DFT-PBEsol predicts that Ta-vacancy-assisted migration of Ta-site Co in θ-NTa (space group P-6m2, no. 187) (path: the lowest for long-range travel within one plane) (remark: a doubtful electronic state; not checked against measurements) has an E_m of 2.94 eV.

optB86b-vdW on r2SCAN geometries predicts that diffusion of interstitial Mo in NiSi2 (nickel silicide) (space group Fm-3m, no. 225) (remark: not checked against measurements; a lower path may be missing) has a barrier to long-range 3D migration of 5.11 eV and a transition-state solution energy of Mo, highest saddle, vs. elemental bulk Mo of 5.20 eV.

RPBE predicts that diffusion of the interstitial N along the coincidence interface of tetragonal WSi2(110) with Si-terminated 3C-SiC(111) (4:9 supercell match, relative rotation 0.2°, with the strain (-1.7% and -2.5%) applied to SiC) (remark: the same calculation in r2SCAN missed its lab check; an idealized interface) has an E_m along [-111] of 1.77 eV, a migration barrier in the plane, perpendicular to [-111] of 1.77 eV, a lowest activation energy for migration along the boundary minus that in the bulk of 0.96 eV and a migration barrier in the easiest direction minus the bulk's, plus the segregation energy of -2.61 eV.

RPBE on r2SCAN geometries predicts that Mo migration by the vacancy mechanism in Ni2Si (space group Pnma) (on Ni's site, paired with a vacancy of Ni, axes b < a < c) (remark: not checked against measurements; activation energies built on it missed their lab check) has an E_m along [010] of 1.64 eV, an upper bound on the 3D migration barrier of 2.21 eV and a highest saddle-point energy for solute jumps, relative to the most stable solute–vacancy pair of 1.47 eV.

PBEsol on r2SCAN geometries predicts that Na diffusing by the vacancy mechanism in Re (space group P63/mmc, no. 194) (on the Re sublattice, in a pair with one Re vacancy) (remark: not checked against measurements) has an in-plane migration barrier, (001) plane of 1.68 eV, an upper bound on the 3D migration barrier of 1.89 eV, a highest saddle-point energy for solute jumps, relative to the most stable solute–vacancy pair of 0.34 eV and an impurity–vacancy binding energy (positive if attractive) of 0.49 eV.

optB86b-vdW on r2SCAN geometries predicts that Ge diffusing by the vacancy mechanism in WSi2 (tungsten silicide) (space group I4/mmm, no. 139) (on the Si sublattice, in a pair with one Si vacancy) (remark: not checked against measurements; activation energies built on it missed their lab check) has an in-plane migration barrier, (001) plane of 0.73 eV, an upper bound on the 3D migration barrier of 1.24 eV and a highest saddle-point energy for solute jumps, relative to the most stable solute–vacancy pair of 0.49 eV.

RPBE on r2SCAN geometries gives Ag diffusing by the vacancy mechanism in Ru-Ti compound RuTi (space group Pm-3m, no. 221) (on the Ti sublattice, in a pair with one Ti vacancy) (remark: not checked against measurements; an upper bound; activation energies built on it missed their lab check) a barrier to long-range 3D migration of 2.37 eV and a highest saddle-point energy for solute jumps, relative to the most stable solute–vacancy pair of 2.13 eV.

DFT (r2SCAN) gives diffusion of the Al self-interstitial along the coincidence interface of NiAl(110) with O-terminated α-quartz SiO2(0001) (15:8 supercell match, relative rotation 30°, with the strain (2.9% and 0.8%) applied to SiO2) (remark: this method missed its lab check; an idealized interface) an E_m along [001] of 1.60 eV and an E_m along [1-10] of 2.06 eV.

optB86b-vdW on r2SCAN geometries gives Ta migration by the interstitial mechanism in HfB2 (space group P6/mmm) (remark: not checked against measurements; a lower path may be missing) an in-plane migration barrier, (001) plane of 1.73 eV, an upper bound on the 3D migration barrier of 2.29 eV and an interstitial migration energy E_m along a path that never takes a substitutional site of 2.10 eV.

DFT (r2SCAN) predicts that Bi diffusing by the vacancy mechanism in MoN (molybdenum nitride) (space group Pnma, no. 62) (on the Mo site, paired with a V_Mo, axes b < c < a) (remark: not checked against measurements; the perfect host can distort, which makes this less sure; a structure wasn't relaxed in its final electronic state; activation energies built on it missed their lab check) has an E_m along [010] of 3.09 eV, an upper bound on the 3D migration barrier of 3.89 eV and a highest saddle-point energy for solute jumps, relative to the most stable solute–vacancy pair of 0.45 eV.

DFT (r2SCAN) gives Au migration by the vacancy mechanism in RhAl (space group Pm-3m) (on Al's site, paired with a vacancy of Al) (remark: not checked against measurements; activation energies built on it missed their lab check) a barrier to long-range 3D migration of 2.65 eV and a highest saddle-point energy for solute jumps, relative to the most stable solute–vacancy pair of 2.65 eV.

DFT (r2SCAN) gives Nb migration by the interstitial mechanism in Ti2N (space group P42/mnm) (remark: not checked against measurements) an E_m along [1-10] of 1.09 eV, a barrier to long-range 3D migration of 1.32 eV, a transition-state solution energy of Nb, highest saddle, vs. elemental bulk Nb of 6.76 eV, an energy of the true interstitial relative to the lowest-energy configuration, in which it occupies a host site of 0.55 eV and an interstitial migration energy E_m along a path that never takes a substitutional site of 0.77 eV.

DFT (r2SCAN) predicts that diffusion of interstitial Ag in rutile O2Sn (space group P42/mnm, no. 136) (path: the lowest for long-range travel along one line, charge +2) (remark: not checked against measurements) has an E_m of 0.38 eV and a pressure derivative of the migration barrier, dE_m/dP of -0.5 Å³.

DFT (r2SCAN) predicts that diffusion of interstitial Au in wurtzite BeO (path: the lowest for long-range travel within one plane, charge +1) (remark: not checked against measurements) has an E_m of 1.19 eV.

DFT-PBEsol gives diffusion of the pair of substitutional Mo and a vacancy on Si sites in bulk C54 TiSi2 (remark: not checked against measurements) a migration energy barrier of 1.30 eV.

optB86b-vdW on r2SCAN geometries predicts that Pd diffusing by the vacancy mechanism in NbC (niobium carbide) (space group Fm-3m, no. 225) (on the C sublattice, in a pair with one C vacancy) (remark: not checked against measurements; activation energies built on it missed their lab check) has a barrier to long-range 3D migration of 3.02 eV and a highest saddle-point energy for solute jumps, relative to the most stable solute–vacancy pair of 2.59 eV.

DFT (r2SCAN) predicts that Fe diffusing by the vacancy mechanism in Ir-Al compound IrAl (space group Pm-3m, no. 221) (on the Al sublattice, in a pair with one Al vacancy) (remark: not checked against measurements; the ideal crystal is unstable in this method; activation energies built on it missed their lab check) has a barrier to long-range 3D migration of 2.78 eV and a highest saddle-point energy for solute jumps, relative to the most stable solute–vacancy pair of 2.78 eV.

DFT-PBEsol gives diffusion of the pair of substitutional Cl and a vacancy on Al sites along the coincidence interface of Al-terminated θ-CuAl2(001) with O-terminated α-quartz SiO2(0001) (3:5 supercell match, relative rotation 15°, with the strain (3.5% and -0.4%) applied to SiO2) (remark: the same calculation in r2SCAN missed its lab check; an idealized interface) an E_m along [010] of 2.80 eV, an E_m along [-100] of 2.80 eV, a lowest activation energy for migration along the boundary minus that in the bulk of 1.65 eV and a migration barrier in the easiest direction minus the bulk's, plus the segregation energy of -1.38 eV.

RPBE on r2SCAN geometries gives diffusion of interstitial Si in Hf (space group P63/mmc, no. 194) (remark: not checked against measurements; activation energies built on it missed their lab check) an in-plane migration barrier, (001) plane of 1.05 eV and a barrier to long-range 3D migration of 1.47 eV.

optB86b-vdW on r2SCAN geometries gives Cd diffusing by the vacancy mechanism in RhSi (rhodium silicide) (space group Pnma, no. 62) (Si-site species + V_Si pair, cell setting with b < a < c) (remark: not checked against measurements; activation energies built on it missed their lab check) an E_m along [010] of 1.11 eV, an upper bound on the 3D migration barrier of 2.25 eV and a highest saddle-point energy for solute jumps, relative to the most stable solute–vacancy pair of 0.46 eV.

RPBE predicts that diffusion of the interstitial B along the Σ9 (221)[1-10] symmetric tilt grain boundary in CsCl-type NiAl (remark: not checked against measurements; some host atoms leave their sites in the lowest form) has an E_m along [1-10] of 0.64 eV, an E_m along [11-4] of 1.02 eV, a lowest activation energy for migration along the boundary minus that in the bulk of 0.47 eV and a migration barrier in the easiest direction minus the bulk's, plus the segregation energy of -1.19 eV.

DFT (r2SCAN) predicts that Pd diffusing by the vacancy mechanism in NbSi2 (niobium silicide) (space group P6222, no. 180) (on the Nb sublattice, in a pair with one Nb vacancy) (remark: not checked against measurements; an upper bound; activation energies built on it missed their lab check) has an E_m along [001] of 4.79 eV, an upper bound on the 3D migration barrier of 5.03 eV and a highest saddle-point energy for solute jumps, relative to the most stable solute–vacancy pair of 3.55 eV.

DFT-PBEsol predicts that diffusion of the pair of substitutional Si and a vacancy on Cu sites along the (112)[1-10] symmetric tilt grain boundary in θ-CuAl2 (remark: not checked against measurements; a path might leave an antisite behind; a lower path may exist) has an E_m along [1-10] of 2.14 eV, an E_m along [11-1] of 1.94 eV, a lowest activation energy for migration along the boundary minus that in the bulk of 0.91 eV and a migration barrier in the easiest direction minus the bulk's, plus the segregation energy of 0.44 eV.

RPBE on r2SCAN geometries gives Ga migration by the vacancy mechanism in ZrB2 (space group P6/mmm) (on Zr's site, paired with a vacancy of Zr) (remark: not checked against measurements; activation energies built on it missed their lab check) an in-plane migration barrier, (001) plane of 4.53 eV, an upper bound on the 3D migration barrier of 8.18 eV and a highest saddle-point energy for solute jumps, relative to the most stable solute–vacancy pair of 4.53 eV.